[r2SCAN ΔSCF on r2SCAN+rVV10 geometries] hydroxylated hexagonal La2O3(0001) surface at a coverage of 10.0 OH nm⁻², surface O atom (bonded to 2 H and 2 La; donating an H bond to F, donating an H bond to O; 0.2 Å above the adsorbate-free surface's top heavy atom) beside intact adsorbed MoF6, θ = 0.83 nm⁻² (remark: its lab check passed, but had no case like this; one of several forms of this termination; the surface is metastable, as it has a lower form; a bond of the surface opens; a little less sure, as it converged slowly): O 1s binding energy (referenced to the vacuum level of the adsorbate-free surface, calibrated to one measured line) = 536.43 eV
[ωB97X-D3(BJ)] reactant complex of the gas-phase abstraction Ir(EtCp)(CO)2 + CH3 → Ir(cyclo[C(CH2CH2)CHCHCHCH])(CO)2 + CH4, spin multiplicity 2: distance between the C and H atoms whose bond is broken in the reaction = 1.10 Å, Mayer bond order of the C–H bond broken in the reaction = 0.96, d(C–H) for the bond formed by the reaction = 3.20 Å, Mayer bond order of the C–H bond formed in the reaction = 0.00
[HSE06] hafnium(IV) silicate (I4_1/amd, #141), nickel replacing hafnium (Ni_Hf), charge -2, spin 1, about C2v symmetry, nucleus: Si with 4 O at 1.61 to 1.64 Å, 3.71 Å from the atom with the most spin, mean of 2 alike: site spin magnetisation (Voronoi-cell integration) = 0.001 electrons, Np↑ − Np↓ in the atom's PAW sphere = 0.001 electrons
[r2SCAN+rVV10] pristine Ir(111), O atom (in C5H7CuO2; bonded to C and Cu; one of 2 alike) of the adsorbed product of the step Cu(acac)2 → Cu(acac)* + acac*, θ = 0.98 nm⁻² (remark: the product may have lower forms): d_O-C = 1.27 Å, d_O-Cu = 1.91 Å, height above the topmost non-hydrogen atom of the adsorbate-free surface = 3.3 Å